DFT results

Ru₃NiAl₄ in No. 65, under uniaxial strain of -0.8% in the [001] direction
functional: BLYP
N(E) within ~0.2 eV of EF: 0.493 states/eV per atom

Cu₄P₂BrCl in No. 82
functional: vdW-DF2
N(E) within ~0.2 eV of EF: 0.424 states/eV per atom

WVSe₄ in No. 35
functional: rSCAN
N(E) within ~0.2 eV of EF: 0.486 states/eV per atom

LaY3Ag2 in P4/mmm, +1.2% uniaxial strain along [110]
functional: PBEsol
N(E) within ~0.2 eV of EF: 1.143 states/eV per atom
strain energy per atom: 0.775 meV per atom
uniaxial stress (+ tensile, − compressive): 0.766 GPa

1T-PdSe2 in P-3m1
functional: r2SCAN
N(E) within ~0.2 eV of EF: 0.372 states/eV per atom
mean Fermi speed: 4.973 10⁵ m/s

FeCuS₃ in No. 148
functional: PBEsol
N(E) within ~0.2 eV of EF: 0.846 states/eV per atom
maximum spin magnetic moment on a single atom: 0.953 μB

hexagonal MnFeGe, under uniaxial strain of +1% in the [11̄00] direction
functional: BEEF-vdW
N(E) within ~0.2 eV of EF: 0.774 states/eV per atom
spin polarization near EF: -18.60 %
maximum spin magnetic moment on a single atom: 2.840 μB

ordered Ta₃Te₁.₅S₀.₅ in No. 38, under an applied pressure of 6 GPa
functional: vdW-DF
N(E) within ~0.2 eV of EF: 0.604 states/eV per atom